Pca2₁ Hf<sub>0.5</sub>Zr<sub>0.5</sub>O<sub>2</sub> with 12.5% Ho on cation sites, compensated by vacancies on 3.12% of O sites (zero stress, single Hf<sub>14</sub>Zr<sub>14</sub>Ho<sub>4</sub>O<sub>62</sub> SQS, single domain, axis 1 ∥ long axis, axis 3 ∥ P (fluorite reference)) was studied in PBEsol (remark: not checked against measurements), where its piezoelectric strain coefficient d<sub>31</sub> equals 3.1 pm/V, its piezoelectric strain coefficient d<sub>32</sub> equals -3.5 pm/V, its piezoelectric strain coefficient d<sub>15</sub> equals 4.5 pm/V and its piezoelectric strain coefficient d<sub>24</sub> equals 11.5 pm/V.